First-principles data

Task: estimate the r²SCAN+rVV10 with HSE06 band edges result for a N_Se center in Tl2GeSe3 in P-1 (2i site at (0.22, 0.97, 0.49)) (remark: further charges may be stable).
Answer: number of unpaired electrons (q = 0) 1 and number of unpaired electrons (q = -1) 0.00

Task: estimate the r²SCAN with HSE06 band edges result for a Vac_B center in Mg2(BO3)F in Pnma.
Answer: number of unpaired electrons (q = +2) 1, number of unpaired electrons (q = +1) 0.00, number of unpaired electrons (q = -1) 0.00, number of unpaired electrons (q = -2) 1 and number of unpaired electrons (q = -3) 0.00

Q: What does r²SCAN with HSE06 band edges give for Si vacancy in Na5Pr4Si4O16F in I-4?
A: The number of unpaired electrons (q = +3) is 1, the number of unpaired electrons (q = +2) is 0.00, the number of unpaired electrons (q = +1) is 1, the number of unpaired electrons (q = 0) is 0.00, the number of unpaired electrons (q = -1) is 1 and the number of unpaired electrons (q = -2) is 0.00.

Q: What does r²SCAN with HSE06 band edges give for O vacancy in AgC3O5N5 in P21/c (site 4e at 0.1 0.66 0.47) (remark: Its formation energy is below zero at every Fermi level, so either the crystal takes up this defect in bulk, or a competing phase that would limit it isn't listed)?
A: The number of unpaired electrons (q = +1) is 1 and the number of unpaired electrons (q = 0) is 0.00.

Task: estimate the r²SCAN with HSE06 band edges result for a Vac_Fe center in MoFe2P12 in Pbcn (remark: further charges may be stable).
Answer: number of unpaired electrons (q = 0) 2 and number of unpaired electrons (q = -1) 1

Task: estimate the r²SCAN with HSE06 band edges result for an As_Si center in ordered Mg0.5Cd0.5SiP2 in I-4 (2d site at (0, 0.5, 0.75)).
Answer: number of unpaired electrons (q = +1) 0.00, number of unpaired electrons (q = 0) 1 and number of unpaired electrons (q = -1) 0.00

Task: estimate the r²SCAN+rVV10 with HSE06 band edges result for a N_Se center in ordered Mg0.25Cd0.25Zn0.5Se in I-42m (remark: further charges may be stable).
Answer: number of unpaired electrons (q = 0) 1 and number of unpaired electrons (q = -1) 0.00

Task: estimate the r²SCAN with HSE06 band edges result for a H_i center in double perovskite strontium magnesium molybdenum oxide in I4/m (remark: further charges may be stable).
Answer: number of unpaired electrons (q = +1) 0.00 and number of unpaired electrons (q = 0) 1

Task: estimate the r²SCAN+rVV10 with HSE06 band edges result for a Cl_S center in cesium tetrathioarsenate in Pnma (Wyckoff 4c, x = 0.21, y = 0.25, z = 0.75).
Answer: number of unpaired electrons (q = +1) 0.00, number of unpaired electrons (q = 0) 1 and number of unpaired electrons (q = -1) 0.00

Q: What does r²SCAN with HSE06 band edges give for a Vac_Zn center in zinc(II) oxide in P6_3mc (Wyck. 2b, frac. coords. 1/3 2/3 0.83) (remark: further charges may be stable)?
A: The number of unpaired electrons (q = +2) is 0.00, the number of unpaired electrons (q = -1) is 1 and the number of unpaired electrons (q = -2) is 0.00.

Task: estimate the r²SCAN with HSE06 band edges result for a Vac_Ce center in CeHf3O8 in P-1.
Answer: number of unpaired electrons (q = -4) 0.00

Task: estimate the r²SCAN with HSE06 band edges result for a N_O center in orthorhombic bismuth metasilicate in Cmc2_1 (Wyckoff position 4a (0, 0.48, 0.7)).
Answer: number of unpaired electrons (q = +3) 0.00, number of unpaired electrons (q = +1) 0.00, number of unpaired electrons (q = 0) 1 and number of unpaired electrons (q = -1) 0.00

Q: What does r²SCAN with HSE06 band edges give for Mg on Cu's site in Cu6SnWSe8 in F-43m (remark: further charges may be stable)?
A: The number of unpaired electrons (q = +1) is 0.00 and the number of unpaired electrons (q = 0) is 1.

Q: What does r²SCAN with HSE06 band edges give for interstitial Ba in Ba3NF3 in P21/m?
A: The number of unpaired electrons (q = +2) is 0.00, the number of unpaired electrons (q = +1) is 1 and the number of unpaired electrons (q = 0) is 2.

Task: estimate the r²SCAN with HSE06 band edges result for an Y_Hf center in Y4Hf3O12 in P-1 (2i site at (0.11, 0.14, 0.91)).
Answer: number of unpaired electrons (q = +1) 0.00, number of unpaired electrons (q = 0) 1 and number of unpaired electrons (q = -1) 0.00

Q: What does r²SCAN with HSE06 band edges give for a N_O center in strontium yttrate in Cmcm (Wyckoff position 4a (0, 0, 0))?
A: The number of unpaired electrons (q = +1) is 2, the number of unpaired electrons (q = 0) is 1 and the number of unpaired electrons (q = -1) is 0.00.